Computed values

crystal; space group; system; functional; remark; average electron effective mass [m_e]; observed
Na2BaSrB2O6; C2/m; C2/m order with 60% unlike pairs; r²SCAN; -; 0.55; -
CO2; Pa-3; -; r2SCAN+D4; -; 0.70; -
Cd3Pb2SeTe4; Cm; -; r²SCAN; -; 0.62; -
C12H18Cd2Cl4N6Te2; P-1; -; PBEsol+D3; doubtful; 4.80; -
bismuth(III) telluride; P-3m1; +2% biaxial strain in the (0001) plane, other dimensions held; HSE06+D3; -; 0.13; unstrained Bi2Te3 (tetradymite, R-3m): electron mass 0.58 m_e (density-of-states)
Cd4SSe2Te; I-42m; -; SCAN+rVV10; -; 0.09; -
SbVO4; I41/a; -; GGA-PBEsol; -; 0.83; -
PtN2; Pa-3; -0.5% biaxial strain in the (111) plane; N12; -; 0.65; -
H4MnP3NS6; R3; -; GGA-PBEsol; doubtful; 1.28; -
Ba3SSe2; P-3m1; -; GGA-PBEsol; -; 0.41; -
C2H9N4O4P; Cc; at 1 GPa; r2SCAN+D4; doubtful; 3.98; -
ordered InSe0.5S0.5; P-6m2; +1% biaxial strain in the (0001) plane; LDA; doubtful: the gap is so narrow that the bands may be inverted; 0.07; -
RbMg4Sb3; P4/mmm; +0.5% uniaxial strain along [001]; r2SCAN+D4; -; 0.37; -
V2MgO5; Cmcm; +2.4% uniaxial strain along [001], other dimensions held; GGA-PBEsol; doubtful; 2.26; -
HfBa2OS3; Immm; -; r²SCAN; -; 0.61; -
Mg3In2P4; C2/c; at 6 GPa; GGA-PBEsol; -; 0.36; -
Ag2SrGeS4; Pmn21; +3% biaxial strain in the (100) plane; WC; -; 0.21; -
MoWS3Te; -; two-dimensional (2D) nanosheet, +0.8% biaxial strain in its plane; optB88-vdW; -; 0.43; -
silicon dioxide; P21/c; -; HLE17; -; 0.61; SiO2 (amorphous): electron mass 0.5 m_e (film, tunnelling effective mass, thermally grown thin oxide, Fowler-Nordheim tunnelling)
Al2GeS; I-42d; at 2 GPa; mBJ; -; 0.36; -
magnesium metatitanate; P4mm; -; r²SCAN; doubtful; 1.04; -
PbHgSe2; P3m1; -; GGA-PBEsol; -; 0.12; -
lead sulphide; Cmcm; at 6 GPa; rev-vdW-DF2; -; 0.14; PbS (Fm-3m) at ambient pressure: electron mass 0.1 m_e
C4H4O2; P-1; at 1 GPa; MN15-L; doubtful; 2.02; -
Zn3Mg3Se5Te; P3m1; -; r²SCAN; -; 0.18; -
Mg3SnSe2Te2; R3m; -1.2% biaxial strain in the (11-20) plane; r²SCAN; -; 0.25; -
Sn3Ti2S5Se5; Cm; -; r2SCAN+D3(BJ); -; 0.99; -
CuLuO2; P63/mmc; -; GGA-PBEsol; -; 0.65; -
YAlCO; P63mc; -; r²SCAN; -; 0.49; -
Y3GaO6; R3; -; HSE; -; 0.44; -
SiSe2; P-3m1; +2.25% biaxial strain in the (0001) plane; LDA (VWN); -; 0.32; -
Al2SbAs; R-3m; -; r2SCAN+D4; doubtful: the gap is so narrow that the bands may be inverted; 0.20; -